DFT results

Formula & Symmetry & Case & Functional & Calculated E$_{g}$ [eV] & experiment \\
\hline
aluminum sulfide & R$\bar{3}$c & (0001) in-plane biaxial strain of +3% & PW91 & 2.37 & unstrained Al2S3 (P61): band gap 4.1 eV \\
Al2Ga2P3As & Pm & - & HSE06@PBE & 1.94 & - \\